Simulation summary

At the PBEsol level, Hf4SnGeSi2O16 in P-4m2 shows a mixing energy relative to Hf2SnSiO8 and Hf2GeSiO8 in the I-4m2 structure of 2.742 meV per atom.